[GGA-PBEsol] monoclinic TaMo3CN (Cm): density of states within about 0.2 eV of the Fermi level = 0.549 states/eV per atom, shear modulus (Hill average) = 105.3 GPa, Young's modulus (Hill average) = 282.1 GPa, Drude plasma energy (mean over directions) = 4.903 eV, resistivity times mean free path, ρλ (mean over directions) = 9.792 10⁻¹⁶ Ω m², Poisson's ratio (Hill average) = 0.340
[HSE06 hybrid DFT] orthorhombic IrRh2Al3 intermetallic (Cmmm): formation energy = -1.30 eV per atom
[DFT-LDA] WPt (P4/nmm): formation energy = -0.21 eV per atom
[OFR2] tetragonal SrIr2As2 (strontium iridium arsenide) (I4/mmm): density of states within about 0.2 eV of the Fermi level = 0.416 states/eV per atom
[r2SCAN meta-GGA] tetragonal ScGeS (P4/nmm): elastic constant C33 = 168.0 GPa, elastic constant C44 = 36.10 GPa, Poisson's ratio (Hill average) = 0.241, longitudinal speed of sound in a polycrystal = 6.126 km/s, transverse speed of sound in a polycrystal = 3.580 km/s, elastic Debye temperature = 449.6 K
[HSE06 hybrid DFT] tetragonal SrRhSn intermetallic (P4/nmm): theoretical band gap = 0.00 eV
[PET-MAD-S 1.6 (machine-learned potential)] tetragonal Ag2Pt5 intermetallic (I4/mmm), cell parameters taken from Ag2Ru5: lowest optical phonon at the zone centre (negative if imaginary) = 42.66 cm⁻¹
[GGA-PBEsol] KTlPb2Cl6 (R3), +1% biaxial strain in the (10-10) plane: lowest optical phonon at the zone centre (negative if imaginary) = 38.85 cm⁻¹, mean electronic relative permittivity = 3.883, long-wavelength refractive index (mean over directions) = 1.971
[GGA-PBEsol] monoclinic NaTlCaS2 (sodium thallium calcium sulfide) (C2/m): bulk modulus = 39 GPa
[DFT-LDA] monoclinic Ti4Se7S (Cm): theoretical band gap = 0.00 eV
[GGA-PBEsol] monoclinic BAl4Sb5 (Cm) (remark: doubtful): mean electronic relative permittivity = 13.23, long-wavelength refractive index (mean over directions) = 3.637
[N12] tetragonal Na2MgSiSe4 (I-42m): formation energy = -0.85 eV per atom
[GGA-PBEsol] orthorhombic InGaSSe (Pmn2_1): formation energy = -0.51 eV per atom
[GGA-PBEsol] tetragonal PdAu3 intermetallic (I4/mmm) (remark: doubtful): mean Fermi velocity = 9.626 10⁵ m/s
[PET-MAD-S 1.6 (machine-learned potential)] monoclinic SnGe6S3Te4 (Cm) (remark: doubtful: it relaxed to a cell whose proportions differ from the given one's by over 8%): bulk modulus = 19 GPa
[LDA (VWN)] L12 PtPd3: density of states within about 0.2 eV of the Fermi level = 1.982 states/eV per atom, mean Fermi velocity = 2.753 10⁵ m/s
[PET-OMat-S (machine-learned potential)] tetragonal Sr2MnTeO6 (I4/m) (remark: not the ground state; without LO-TO splitting): highest zone-center phonon = 665 cm⁻¹
[GGA-PBEsol] 8H-zinc sulfide (P6_3mc), ε_biax = -1.2% in the (10-10) plane: energy relative to the unstrained cell = 2.413 meV/atom, mean in-plane stress, positive in tension = -1.684 GPa
[r2SCAN meta-GGA] tetragonal AgHg2BSe4 (I-4), ε_biax = +0.8% in the (001) plane: energy relative to the unstrained cell = 0.546 meV/atom, mean in-plane stress, positive in tension = 0.448 GPa
[r2SCAN+D4] tetragonal Ba2Zn2OSe2F2 (I4/mmm): volume = 19.1 Å³ per atom
[AM05] cubic Pt6AuAs (platinum gold arsenide) (Fm-3m) (remark: doubtful: it includes the strain energy of another functional's geometry): formation energy = 0.02 eV per atom
[optB88-vdW] WC-type NbN (P-6m2), +2.4% shear strain between [11-20] and [0001] (remark: without LO-TO splitting): highest zone-center phonon = 535 cm⁻¹
[GGA-PBEsol] rhombohedral HgAl4Sb4S (R3m): density = 4.837 g/cm³, mean distance to the nearest neighbour = 2.579 Å, lattice constant a = 4.333 Å, lattice constant c = 52.42 Å, mean distance from the Al site to its 4 nearest neighbours = 2.632 Å
[OFR2] cubic Au2In intermetallic (Fd-3m): density of states within about 0.2 eV of the Fermi level = 0.432 states/eV per atom